Computed values

r²SCAN gives Ti₅Ni₄Ir [P4/mmm] a L* value of 71, an a* of -1, a b* (CIELAB color) of -9 and a C*ab of 9.
r2SCAN+rVV10 predicts that Ag2SnTe2 [Pm] has a shear modulus μ of 9.3 GPa, a Young's modulus of 25.4 GPa, a Poisson coefficient of 0.37, a density of 7.05 g/cm3, a hydrostatic bulk modulus of 29.8 GPa and a universal anisotropy index A^U of 2.1.